Computed values

| compound | symmetry | method | colour parameter L* | a* (CIELAB colour) | CIELAB b* | chroma (C*$_{ab}$) |
|---|---|---|---|---|---|---|
| HfTa$_{2}$Ga$_{4}$ | I4/mmm, tetragonal | DFT-r2SCAN | 75 | 6 | 0.00 | 6 |
| TiRhAl | P6$_{3}$/mmc, hexagonal | DFT-r2SCAN | 82 | -2 | 5 | 6 |
| La$_{6}$Pd$_{5}$Pt | Immm, orthorhombic | DFT-r2SCAN | 77 | -7 | 4 | 8 |
| HfCu3Si2 | C2/m | DFT-r2SCAN | 76 | 0.00 | -1 | 1 |
| Sc2RuCu | Fm-3m | DFT-r2SCAN | 75 | 1 | 5 | 5 |
| BaRhIn$_{3}$ | Cmmm, orthorhombic | DFT-r2SCAN | 75 | 3 | 2 | 3 |
| Ti$_{6}$IrZn | Pm-3, cubic | DFT-r2SCAN | 81 | 1 | 7 | 7 |
| Cu5In | C2/m | DFT-r2SCAN | 83 | 17 | 15 | 22 |
| VNiZn$_{2}$ | P4mm, tetragonal | DFT-r2SCAN | 80 | -4 | 0.00 | 4 |
| ScRh$_{2}$Ge | I4/mmm, tetragonal | DFT-r2SCAN | 75 | 1 | 2 | 2 |
| Au$_{3}$Bi | R-3m, rhombohedral | DFT-r2SCAN | 82 | 1 | 4 | 4 |
| ScZnGa | P6$_{3}$/mmc, hexagonal | DFT-r2SCAN | 73 | 1 | 5 | 5 |